Simulation summary

DFT (r2SCAN) gives Na4CrTi3S8 (space group R3m, #160) an avg. Bader charge (Na) of 0.86 e, an avg. Bader charge (Cr) of 1.43 e, an avg. Bader charge (Ti) of 1.73 e and an avg. Bader charge (S) of -1.26 e.

DFT (r2SCAN) predicts that Ir2HfGa (space group I4/mmm) has a formation energy from the elements of -0.88 eV/atom.